LAK on r²SCAN geometries gives an In atom (bonded to 5 O; 3.66 Å from the defect) at interstitial H (charge +1; as a hydroxyl; nearest metals Zn at 2.3 Å, Ga at 2.4 Å, Zn at 2.4 Å, In at 2.6 Å and Zn at 2.7 Å) in InGaZnO4 (amorphous, quench rate = 3 K/ps) (remark: such values missed their lab check, which had only other elements; a learned potential made the glass) a quadrupole coupling C_Q of ¹¹⁵In of 301 MHz.